Computed values

Q: What does DFT (r2SCAN) give for a trigonal MgZn4Te5(10-10) slab [#156]?
A: The semilocal electron affinity is 3.74 eV and the semilocal ionisation energy is 5.48 eV.

Q: What does r2SCAN+rVV10 give for the (11-20) surface of SrSiF6 [R-3m]?
A: The semilocal electron affinity is 0.91 eV and the semilocal ionisation energy is 9.62 eV.

Task: estimate the DFT (r2SCAN) result for the (010) surface of Sn2Nb2O7 [Cmc21] (remark: the crystal distorts in a learned potential).
Answer: semilocal electron affinity 4.24 eV and semilocal ionisation energy 5.98 eV

Task: estimate the r2SCAN+rVV10 result for a trigonal GaAlN2(10-10) slab [#156].
Answer: semilocal electron affinity 2.69 eV and semilocal ionisation energy 6.08 eV

Task: estimate the r2SCAN+rVV10 result for a monoclinic Li2ThTe3(001) slab [#12].
Answer: semilocal electron affinity 3.10 eV and semilocal ionisation energy 4.75 eV

Q: What does r2SCAN+rVV10 give for the (11-3) surface of Hf2ON2 [P1]?
A: The semilocal electron affinity is 3.40 eV and the semilocal ionisation energy is 5.73 eV.

Task: estimate the r2SCAN+rVV10 result for a cubic K3AsSe3(100) slab [#198] (remark: about 0.7 eV more on a face of like energy).
Answer: semilocal electron affinity 1.82 eV and semilocal ionisation energy 4.24 eV

Task: estimate the r2SCAN+rVV10 result for a monoclinic CuCdGaS3(010) slab [#8].
Answer: semilocal electron affinity 4.44 eV and semilocal ionisation energy 5.03 eV

Q: What does DFT (r2SCAN) give for an orthorhombic Ba2OI2(010) slab [#72] (remark: about 0.5 eV more on a face of like energy)?
A: The semilocal electron affinity is 2.29 eV and the semilocal ionisation energy is 5.76 eV.

Q: What does r2SCAN+rVV10 give for a monoclinic ZnFeSi2O6(110) slab [#15] (remark: about 0.8 eV less on a face of like energy)?
A: The semilocal electron affinity is 3.92 eV and the semilocal ionisation energy is 4.82 eV.

Task: estimate the r2SCAN+rVV10 result for the (001) surface of HgAu2GeTe2Se2 [C2] (remark: about 0.3 eV more on a face of like energy).
Answer: semilocal electron affinity 4.20 eV and semilocal ionisation energy 5.33 eV

Task: estimate the r2SCAN+rVV10 result for a wurtzite-derived Zn2PN3(100) slab.
Answer: semilocal electron affinity 2.28 eV and semilocal ionisation energy 5.42 eV

Task: estimate the r2SCAN+rVV10 result for a monoclinic HoCrO4Br(001) slab [#12] (remark: 4f levels left out).
Answer: semilocal electron affinity 6.16 eV and semilocal ionisation energy 6.74 eV

Q: What does r2SCAN+rVV10 give for a monoclinic K2Nb3F9(001) slab [#12]?
A: The semilocal electron affinity is 2.55 eV and the semilocal ionisation energy is 4.20 eV.

Q: What does DFT (r2SCAN) give for a monoclinic BaSiO3(100) slab [#14] (remark: about 1.4 eV less on a face of like energy)?
A: The semilocal electron affinity is 1.07 eV and the semilocal ionisation energy is 6.56 eV.

Task: estimate the r2SCAN+rVV10 result for an orthorhombic BiCdSe2Br(101) slab [#62].
Answer: semilocal electron affinity 4.40 eV and semilocal ionisation energy 6.23 eV